Computed values

## film of cubic CdS(110) on ZrOS(110)
r2SCAN+rVV10 results
work of separation: 1.26 J/m2
minimum interfacial distance: 2.40 Å
interface dipole (ID): 0.159 eV

## Sc4ZrO in C2/c
r2SCAN results
bulk elastic modulus: 84 GPa

## P-3m1 Ac2O3(0001) on I-42d SiO2(110), fit 2
r2SCAN+rVV10 results
minimum interfacial distance: 1.59 Å

## film of Ca3SiO(110) on Bi2O2Se(112)
r2SCAN+rVV10 results
work of separation: 1.65 J/m2
minimum interfacial distance: 2.26 Å
interface dipole (ID): -1.04 eV

## film of CsO(010) on Bi2Se3O10(11-1)
r2SCAN+rVV10 results
work of separation: 0.617 J/m2
minimum interfacial distance: 2.18 Å
interface dipole (ID): -1.58 eV

## film of In(110) on PtGe(101)
r2SCAN+rVV10 results
work of separation: 2.01 J/m2
minimum interfacial distance: 2.64 Å
contact potential Vc: -0.846 eV

## BaxSr1−xTiO3 (x = 0.5)/SrTiO3 heterojunction (substrate: SrTiO3(001))
a dielectric-dependent hybrid + spin-orbit coupling results
valence band offset Ev(Ba0.5Sr0.5TiO3) − Ev(SrTiO3): 0.0376 eV
computed bandgap of Ba0.5Sr0.5TiO3: 3.30 eV
computed bandgap of SrTiO3: 3.45 eV

## film of Ir4Si5(001) on Cu(100), coincidence cell 3
r2SCAN+rVV10 results
work of separation: 3.07 J/m2
minimum interfacial distance: 2.16 Å
contact potential Vc: -0.267 eV